DFT results

## amorphous WO3 with 4.1 OH per nm² (a model of tungsten's native oxide), reaction OH* + Hacac → acac* + H2O (Hacac = acetylacetone (enol)), 1.46 nm² cell
r²SCAN+rVV10 results
remark: one patch of a glass that a learned potential made; other bonds change too
newly formed W-O bond length in the product: 2.01 angstrom

## hydroxylated (0001) surface of α-Al2O3 with a bridging OH density of 15.3 nm⁻², reaction O-H* + WCl5 → O-WCl4* + HCl (first ligand exchange), 1.37 nm² slab cell
r²SCAN+rVV10 results
new W-O bond length in the product: 1.72 angstrom

## non-crystalline HfO2 with 6.7 surface OH groups per square nanometer, reaction O-H* + WF6 → O-WF5* + HF, lateral cell area: 1.19 nm²
r²SCAN+rVV10 results
remark: one patch of a glass that a learned potential made
newly formed W-O bond length in the product: 1.77 angstrom

## non-crystalline SiO2 with 4.1 surface OH groups per square nanometer, reaction O-H* + WCl5 → O-WCl4* + HCl, lateral cell area: 1.45 nm²
r²SCAN+rVV10 results
remark: one patch of a glass that a learned potential made; the slab has a lower form
newly formed W-O bond length in the product: 1.84 angstrom